Q: What does band alignment (HSE06, as a correction to r²SCAN+rVV10) give for the (21-34) surface of rhombohedral Y3CoO6 (yttrium cobalt oxide) (R-3) (against: CdTe) (remark: about 0.6 eV less on a face of like energy)?
A: The electron injection barrier from CdTe at the most stable face (HSE06) is 2.72 eV.